Computed values

strontium zirconium oxide Sr2Zr3O8 in C2/m, no. 12, at 4 GPa by r2SCAN+D3(BJ)-ATM => calculated minimum direct band gap 4.664 eV
InGaAl8As4P6 in Pm by GW (G0W0 from PBEsol) => calculated minimum direct band gap 1.890 eV
GaAl4As5 in I-4m2, +2% uniaxial strain along [110], other dimensions held by r2SCAN+rVV10 => calculated minimum direct band gap 1.690 eV
ordered GaP0.875Sb0.125 in I-42m, no. 121 by HSE06 => calculated minimum direct band gap 1.925 eV